Q: What does transition-state theory on rev-vdW-DF2//r²SCAN+rVV10 give for the reaction [C4H9S]* + Hf(NMe2)4 → NMe2* + [C4H9S]Hf(NMe2)3 (Hf(NMe2)4 = tetrakis(dimethylamido)hafnium) at a full inhibitor layer of butanethiol (bound by BuSH + NH2* → C4H9S* + NH3; 3.4 per nm²) on Si(100)-(2×1), with one NH2 and one H on each dimer, and every NH2 on the same side of the row (1.18 nm² cell, gas at 10 Pa) (remark: not checked against measurements; with estimated vibrations)?
A: The Arrhenius activation energy of the reaction from the adsorbed state at 250 °C is 2.27 eV, the lg(k/s⁻¹) for the reaction starting from the adsorbed state, 250 °C is -12.0, the log10 of the rate constant of the reverse reaction in s⁻¹ at 250 °C is -11.5 and the decadic logarithm of the reaction probability per incident molecule at 250 °C is -26.4.

Q: What does transition-state theory on optB88-vdW//r²SCAN+rVV10 give for the reaction O-H* + GaMe3 → O-GaMe2* + CH4 (GaMe3 = trimethylgallium) at a full inhibitor layer of (dimethylamino)trimethylsilane (bound by SiMe3(NMe2) + H* → SiC3H9* + C2H7N; 2.5 per nm²), less one molecule per cell, on OH-terminated amorphous HfO2 (6.7 OH nm⁻²) (at a gas pressure of 10 Pa, in a 1.19 nm² simulation cell) (remark: not checked against measurements; one patch of a glass that a learned potential made; with estimated vibrations)?
A: The Arrhenius activation energy of the reaction from the adsorbed state at 250 °C is 0.37 eV, the lg(k/s⁻¹) for the reaction starting from the adsorbed state, 250 °C is 9.6, the log10 of the rate constant of the reverse reaction in s⁻¹ at 250 °C is -6.8, the kB T² d ln k_des/dT for the gaseous product at 250 °C is 0.20 eV, the log10 of the rate coefficient for desorption of the gaseous product in s⁻¹ at 250 °C is 10.7 and the decadic logarithm of the reaction probability per incident molecule at 250 °C is -0.1.

Task: estimate the HSE06-D3(BJ)//r²SCAN+rVV10 result for the reaction O-H* + Hf(NEtMe)4 → O-Hf(NEtMe)3* + HNEtMe (Hf(NEtMe)4 = tetrakis(ethylmethylamido)hafnium) on OH-terminated amorphous InGaZnO4 (6.9 OH nm⁻²) (slab cell with a surface area of 2.33 nm²) (remark: r2SCAN+rVV10 missed its lab check on barriers; includes a rearrangement of the surface; one patch of a glass that a learned potential made; other bonds change too; the adsorbed molecule has a nearly broken bond; the slab has a lower form).
Answer: transition-state energy relative to the adsorbed state 0.11 eV

Q: What does r²SCAN+rVV10 give for the reaction O-[C5H10F3Si]* + Ru(EtCp)2 → O-Ru(EtCp)* + [C5H10F3Si]EtCp (Ru(EtCp)2 = bis(ethylcyclopentadienyl)ruthenium) at a full inhibitor layer of (dimethylamino)dimethyl(3,3,3-trifluoropropyl)silane (bound by SiMe2(C2H4CF3)(NMe2) + H* → SiC5H10F3* + C2H7N; 2.1 per nm²) on OH-terminated amorphous SiO2 (4.1 OH nm⁻²) (slab cell with a surface area of 1.45 nm²) (remark: one patch of a glass that a learned potential made; the slab has a lower form)?
A: The qB(reacting O, TS) from Bader charge analysis is -1.60 e, the qB(reacting Si, TS) from Bader charge analysis is 2.87 e, the qB(reacting Ru, TS) from Bader charge analysis is 0.76 e and the qB(reacting C, TS) from Bader charge analysis is -0.61 e.

Task: estimate the transition-state theory on HSE06-D3(BJ)//r²SCAN+rVV10 result for the reaction O-[C4H12NSi]* + Hf(NMe2)4 → O-Hf(NMe2)3* + [C4H12NSi]NMe2 (Hf(NMe2)4 = tetrakis(dimethylamido)hafnium) at a full inhibitor layer of bis(dimethylamino)dimethylsilane (bound by SiMe2(NMe2)2 + H* → SiC4H12N* + C2H7N; 2.0 per nm²), less one molecule per cell, on amorphous MoO3 with 4.1 OH/nm² (model of the native oxide on Mo) (at a gas pressure of 10 Pa, in a 1.46 nm² simulation cell) (remark: not checked against measurements; a structure isn't fully relaxed; from a constrained structure, not a true saddle; its electronic state is in doubt; may be too low, as electrons probably enter the slab's coarsely sampled conduction band; one patch of a glass that a learned potential made; with estimated vibrations).
Answer: lg(k/s⁻¹) for the reaction starting from the adsorbed state, 250 °C -8.7

Q: What does r²SCAN+rVV10 give for the reaction Mo(NtBu)2(NMe2)* + H2 → MoH(NtBu)(NHtBu)(NMe2)* on β-Si3N4(0001) with 6.0 OH and 6.0 NH per nm², carrying the product of O-H* + Mo(NtBu)2(NMe2)2 → O-Mo(NtBu)2(NMe2)* + HNMe2 (slab cell with a surface area of 1.50 nm²) (remark: the precursor's own reaction is doubtful; the slab has a lower form)?
A: The dTS(H–N) of the bond formed in the reaction is 1.29 Å, the dTS(Mo–H) of the bond formed in the reaction is 1.86 Å, the transition-state distance of the cleaved H-H bond is 1.12 Å and the minimum possible magnitude of the transition state's imaginary frequency is 1264 cm^-1.

Task: estimate the transition-state theory on rev-vdW-DF2//r²SCAN+rVV10 result for the reaction [C6H6N]* + Ru(acac)2(CO)2 → [C6H6N]Ru(acac)2(CO)* + CO (Ru(acac)2(CO)2 = bis(acetylacetonato)dicarbonylruthenium) at a full inhibitor layer of aniline (bound by aniline → C6H6N* + ½ H2; 4.5 per nm²) on clean (100) surface of TiN (at a gas pressure of 10 Pa, in a 1.78 nm² simulation cell) (remark: not checked against measurements; from a constrained structure, not a true saddle; the final products' energy is unknown; with estimated vibrations).
Answer: log10 of net reaction events per site per second at 150 °C, disregarding competing reactions -73.8, log10 of net reaction events per site per second at 250 °C, disregarding competing reactions -60.7 and log10 of net reaction events per site per second at 350 °C, disregarding competing reactions -51.7

Q: What does r²SCAN+rVV10 give for the reaction Ru(tmm)(CO)3 → Ru(tmm)(CO)2* + CO (Ru(tmm)(CO)3 = tricarbonyl(trimethylenemethane)ruthenium) at a full inhibitor layer of butylphosphonic acid (bound by BuPO3H2 → PC4H10O3* + H*; 2.8 per nm²) on wurtzite-structure (B4) CoO(0001) with 5.7 bridging OH per nm², standing in for the native oxide of cobalt (slab cell with a surface area of 1.40 nm²) (remark: not checked against measurements; a product has no bond to the surface, and might desorb)?
A: The E(adsorbed products) − E(separated reactants) is 1.58 eV and the reaction energy from the separated reactants to the separated products is 1.79 eV.

Task: estimate the transition-state theory on HSE06-D3(BJ)//r²SCAN+rVV10 result for the reaction Ge-H* + RuO4 → Ge-(RuO4·H)* on Si0.5Ge0.5(100) with Si–Ge dimers each carrying OH on the Si and H on the Ge, the OH alternating sides along the row (at a gas pressure of 10 Pa, in a 1.22 nm² simulation cell) (remark: r2SCAN+rVV10 missed its lab check on sticking probabilities; a lower, reacted state exists; its electronic state is in doubt; one random arrangement of the alloy).
Answer: log10 of the rate constant of the reverse reaction in s⁻¹ at 250 °C -17.6 and decadic logarithm of the reaction probability per incident molecule at 250 °C 0.0

Q: What does transition-state theory on rev-vdW-DF2//r²SCAN+rVV10 give for the reaction HfCl4 → HfCl3* + Cl* at a full inhibitor layer of butylsilane (bound by SiH3(nBu) → SiC4H11* + ½ H2; 4.7 per nm²), less one molecule per cell, on clean W(110) (at a gas pressure of 10 Pa, in a 1.48 nm² simulation cell) (remark: not checked against measurements; from a constrained structure, not a true saddle; the reference layer relaxed to a lower form; the top may be a constrained point on the way into the layer; with estimated vibrations)?
A: The lg(k/s⁻¹) for the reaction starting from the adsorbed state, 250 °C is 5.2.

Task: estimate the rev-vdW-DF2//r²SCAN+rVV10 result for the reaction [C6H5N]H* + HfCp(OMe)3 → [C6H5N]Hf(C5H5)(OMe)2* + MeOH (HfCp(OMe)3 = (cyclopentadienyl)trimethoxohafnium) at a full inhibitor layer of aniline (bound by aniline → C6H6N* + ½ H2; 5.4 per nm²), less one molecule per cell, on bare Cu(111) (1.48 nm² cell) (remark: not checked against measurements).
Answer: ETS relative to the separated reactants 2.33 eV, transition-state energy relative to the adsorbed state 2.83 eV, E(adsorbed products) − E(separated reactants) 2.11 eV and reaction energy from the separated reactants to the separated products 2.72 eV

Q: What does rev-vdW-DF2//r²SCAN+rVV10 give for bis(ethylcyclopentadienyl)ruthenium adsorbed on a full inhibitor layer of phenol (bound by phenol → C6H5O* + ½ H2; 2.5 per nm²) on clean Ru(0001) (slab cell with a surface area of 1.57 nm²) (remark: not checked against measurements)?
A: The E_ads of the molecule (negative = bound) is -0.83 eV.

Task: estimate the transition-state theory on rev-vdW-DF2//r²SCAN+rVV10 result for the reaction SiC5H14N* → SiC4H12N* + CH* + H* at a full inhibitor layer of (dimethylamino)trimethylsilane (bound by SiMe3(NMe2) → SiC5H14N* + ½ H2; 1.9 per nm²) on clean Ir(111) (slab cell with a surface area of 1.59 nm²) (remark: r2SCAN+rVV10 missed its lab check on layers' densities and losses; with estimated vibrations).
Answer: Arrhenius activation energy for the forward reaction (250 °C) 0.42 eV, log10 of the forward rate constant in s⁻¹ at 250 °C 9.0 and log10(r_fwd / s⁻¹) per site at 250 °C, reverse reaction neglected 9.0

Task: estimate the optB88-vdW//r²SCAN+rVV10 result for dicarbonyl(cyclopentadienyl)(ethyl)ruthenium adsorbed on bare Co(0001) (0.84 nm² cell) (remark: not checked against measurements).
Answer: E_ads of the molecule (negative = bound) -1.93 eV

Task: estimate the optB88-vdW//r²SCAN+rVV10 result for the reaction SiH3Cl → SiH3* + Cl* (with one of the surface's OH pulled off it and onto the Si in the product's settled form, so that the unit has no bond to the surface) on OH-terminated amorphous Al2O3 (7.2 OH nm⁻²) (slab cell with a surface area of 1.11 nm²) (remark: r2SCAN+rVV10 missed its lab check on barriers; a lower path may exist; includes a surface proton's move; one patch of a glass that a learned potential made; the slab has a lower form).
Answer: transition-state energy relative to the adsorbed state 1.24 eV

Q: What does transition-state theory on optB88-vdW//r²SCAN+rVV10 give for the reaction [C4H9O3P]H* + MoCl5 → [C4H9O3P]MoCl4* + HCl at a full inhibitor layer of butylphosphonic acid (bound by BuPO3H2 → PC4H10O3* + ½ H2; 4.8 per nm²) on clean Pt(111) (at a gas pressure of 10 Pa, in a 1.67 nm² simulation cell) (remark: not checked against measurements; from a constrained structure, not a true saddle; the products lie above the transition state; with estimated vibrations)?
A: The Arrhenius activation energy of the reaction from the adsorbed state at 400 °C is 0.64 eV, the lg(k/s⁻¹) for the reaction starting from the adsorbed state, 400 °C is 8.4 and the decadic logarithm of the reaction probability per incident molecule at 400 °C is -4.8.

Q: What does transition-state theory on r²SCAN+rVV10 give for the reaction MoF6 → MoF4* + F* + F* on clean Ta(110) (at a gas pressure of 10 Pa, in a 1.23 nm² simulation cell) (remark: this method missed its lab check on sticking probabilities; a structure isn't fully relaxed; an upper limit; no saddle was found; other bonds change too; the adsorbed molecule has a nearly broken bond)?
A: The log10 of net reaction events per site per second at 150 °C, disregarding competing reactions is 4.2, the log10 of net reaction events per site per second at 250 °C, disregarding competing reactions is 4.2, the log10 of net reaction events per site per second at 350 °C, disregarding competing reactions is 4.2 and the log10 of net reaction events per site per second at 450 °C, disregarding competing reactions is 4.1.

Q: What does transition-state theory on optB88-vdW//r²SCAN+rVV10 give for the reaction MoCl4* + H2 → MoHCl3* + HCl on disordered RuO2 layer on Ru(0001), with 3.8 OH per nm² (a model of ruthenium's native oxide), carrying the product of MoCl5 → MoCl4* + Cl* (at a gas pressure of 10 Pa, in a 1.57 nm² simulation cell) (remark: not checked against measurements; its electronic state is in doubt; one patch of a glass that a learned potential made; the precursor's own reaction is doubtful)?
A: The kB T² d ln k_des/dT for the gaseous product at 250 °C is 0.76 eV and the log10 of the rate coefficient for desorption of the gaseous product in s⁻¹ at 250 °C is 8.8.

Q: What does transition-state theory on r²SCAN+rVV10 give for the reaction [C3H4F3S]* + MoO2Cl2 → Cl* + [C3H4F3S]MoO2Cl at a full inhibitor layer of CF3C2H4SH (bound by CF3C2H4SH → C3H4SF3* + ½ H2; 5.9 per nm²) on bare Mo(110) (1.54 nm² cell, gas at 10 Pa) (remark: not checked against measurements; from a constrained structure, not a true saddle; the top may be a constrained point on the way into the layer; with estimated vibrations)?
A: The log10 of the pre-exponential factor for the reaction from the adsorbed state in s⁻¹ at 400 °C is 11.8 and the lg(k/s⁻¹) for the reaction starting from the adsorbed state, 400 °C is -13.0.

Task: estimate the r²SCAN+rVV10 result for tetrakis(ethylmethylamido)hafnium adsorbed on bare cubic TaN(100), distorted (slab cell with a surface area of 1.54 nm²) (remark: a structure isn't fully relaxed; the ideal slab's distortion is peculiar to this cell).
Answer: nearest-neighbor distance from the molecule's Hf to surface N 2.05 Å, nearest-neighbor distance from the molecule's N to surface Ta 2.30 Å, maximum Hf-N bond elongation upon adsorption 14 % and net charge of the adsorbed molecule by Bader charge analysis -0.22 e

Q: What does HSE06-D3(BJ)//r²SCAN+rVV10 give for the reaction Mo(NMe2)3* + H2 → MoH(NMe2)2* + HNMe2 (with further changes of bonds) on hydroxylated monoclinic ZrO2(-111), with 4.5 bridging OH per nm², carrying the product of O-H* + Mo(NMe2)4 → O-Mo(NMe2)3* + HNMe2 (slab cell with a surface area of 1.33 nm²) (remark: not checked against measurements; a structure isn't fully relaxed; other bonds change too; the precursor's own reaction is doubtful)?
A: The energy required to desorb the gaseous product is 0.85 eV.